First-principles data

MgZn2In2O6 (No. 160) by MACE-MPA-0 (machine-learned potential) (remark: without LO-TO splitting) => top zone-centre optical mode 654 cm^-1
KTiF5 (No. 71) by DFT-PBEsol (remark: doubtful: two programs disagree under PBEsol) => static relative permittivity 16.0
MgPb4S4Se (No. 12) by DFT-HSE06 => mean S–neighbor distance (6 nearest neighbors) 2.928 Å
Tl2CdF4 (No. 139) by DFT-PBEsol => me* 0.56 mₑ
CaGaIn5 (P4/mmm) by PET-MAD-S 1.6 (machine-learned potential) (remark: without LO-TO splitting) => top zone-centre optical mode 169 cm^-1
AlBN2 (No. 26), ε_biax = -2.4% in the (100) plane by DFT-r2SCAN (remark: without LO-TO splitting) => top zone-centre optical mode 1073 cm^-1
GaAl3PSb3 (Pm) by mBJ => calculated direct band gap 1.245 eV
In2PbCl6 (No. 146) by DFT-HSE06 => calculated band gap 3.75 eV
K2LiTlI4 (No. 10) by DFT-r2SCAN => density 4.084 g/cm^3, mean nearest-neighbor separation 3.310 Å, lattice constant a 8.358 Å, b 4.843 Å, unit cell dimension c 8.468 Å, angle β between the conventional lattice vectors a and c 109.0 deg
SrTiSi2O7 (Cmcm), +0.75% uniaxial strain along [001] by DFT-HSE06 => calculated direct band gap 5.884 eV, E(ε) − E(0) 0.572 meV atom⁻¹, applied uniaxial stress (σ > 0 for tension) 1.949 GPa
TiRuAl2 (No. 216), under an applied pressure of 4 GPa by PET-OMat-S (machine-learned potential) => minimum optical phonon frequency ω_min at the Γ point (imaginary modes negative) 189.9 cm^-1, isotropic average of the lattice thermal conductivity tensor at 300 K 12.34 W m-1 K-1, isotropic average of the lattice thermal conductivity tensor at 300 K in the absence of isotopic disorder 12.66 W m-1 K-1
Sr2ZnO3 (Immm) by DFT (LDA) => me* 0.32 mₑ